Calculations on ordered PbSe0.375Te0.25S0.375 (space group P2/m) with LAK (remark: doubtful: the cell and its end members may not have kept one structure) yield a mixing energy relative to Pb8Se3Te5 and Pb8Se3S5 in the P2/m structure of 34.57 meV atom⁻¹.